| Formula | Space group | Case | Theory | Remark | Result |
|---|---|---|---|---|---|
| quartz (SiO₂) | #154 | defect pair of sulfur on the oxygen site and zirconium on the silicon site, net magnetization 1 μB (q = +1), 0 μB (q = 0) | HISS | it has rearranged away from the named sites; such values missed their lab check | vertical emission energy if radiative (electron capture at charge +1) 4.43 eV; vertical photoionization energy (electron release from charge 0) 7.65 eV; vertical emission energy if radiative (hole capture at charge 0) 1.33 eV; vertical photoionization energy (hole release from charge +1) 4.54 eV |
| bare β-Si3N4(0001) | - | C atom (in C6H18N3Si; bonded to 3 H and N; C-N 1.50 Å; one of 4 alike) of reacted SiH(NMe2)3 (split into C6H18N3Si (on N and Si) and H (on N)), coverage 0.67 per nm² | r2SCAN on r2SCAN+rVV10 geometries | the surface is metastable, as it has a lower form; other products may be lower | Bader charge of C (ground state) 0.25 e; Bader charge of C (with the core hole, counting its charge) -0.79 e; adsorbate's gain of Bader electrons with the core hole (which overstates the charge transfer) 0.15; range of the initial-state C 1s shifts over the like atoms (highest less lowest) 0.65 eV |
| amorphous In-Ga-Zn oxide (In:Ga:Zn = 10:1:1) | - | H atom (of a hydroxyl; nearest O at 0.966 and 2.52 Å; its O has In at 2.14 Å (which has 5 O), In at 2.17 Å (6 O)) at interstitial H (charge +1; as a hydroxyl; nearest metals In at 2.8 Å, Zn at 2.8 Å, In at 2.9 Å, Ga at 3.4 Å and In at 3.7 Å) | LAK on r2SCAN geometries | such values missed their lab check, which had only other elements; a learned potential made the glass; includes a lasting rearrangement of the glass | quadrupole coupling C_Q of ²H 0.301 MHz; field-gradient asymmetry η 0.07 |
| Al | #225 | random distribution of W on the Al sublattice, 12.0 for every 100 atomic sites of the perfect crystal | DFT-PBEsol | - | typical distance from W to the nearest W 2.75 Å; typical distance from W to the nearest Al 2.71 Å; typical distance from Al to the nearest Al 2.74 Å |
| bare Ag(111) | - | etch step CF4(g) → CF3 (on 1 Ag) + F (on 3 Ag) (CF4 breaking its C-F bond), 1.15 nm² cell | r2SCAN+rVV10 | - | Bader charge of the reacting Ag atom at the transition state 0.13 e; Bader charge of the reacting C atom at the transition state 2.15 e; Bader charge of the reacting F atom at the transition state -0.67 e |
| polar o-phase (Pca21) ZrO₂ (010) film with 6 layers of metal ions and vacuum on both sides | - | polar axis c, bare 2×1 supercell (54 Å²), 1 La_Zr and 1 H_i in the second cation layer | one-shot HSE06 on r2SCAN+rVV10 orbitals and geometries | not checked against measurements; the k-mesh can miss a band edge | ionisation energy (face near the dopants) 8.69 eV; ionisation energy (far face) 8.76 eV; electron affinity (face near the dopants) 3.49 eV; electron affinity (far face) 3.56 eV; computed band gap (counting any surface states) 5.20 eV |
| rhombohedral BaTiO₃ | #160 | phosphorus on the oxygen site, best-case growth conditions for incorporation, μ_P = -0.36 eV and μ_O = -4.17 eV with the elemental standard states as zero | r2SCAN with HSE06 band edges | an unsure finite-size correction; not checked against measurements | formation energy with Fermi level at valence band top (charge +7) -12.65 eV; formation energy with Fermi level at valence band top (charge +5) -9.37 eV; formation energy with Fermi level in mid gap 0.52 eV |
| monoclinic ZrO2 | P21/c | C on O's site next to Hf on Zr's site, charge +4, at a 3-fold site of O, C1 symmetry, local vibrational mode: the 2nd highest of 3, an asymmetric O-C-O stretch | DFT-r2SCAN | its lab check passed, but had no case like this; the structure may be metastable in r2SCAN | isotope shift of the harmonic wavenumber (¹³C in place of ¹²C at the defect's C) -30.2 cm-1; isotope shift of the harmonic wavenumber (¹⁸O in place of ¹⁶O at an O 1.32 Å from the defect's C) -16.8 cm-1 |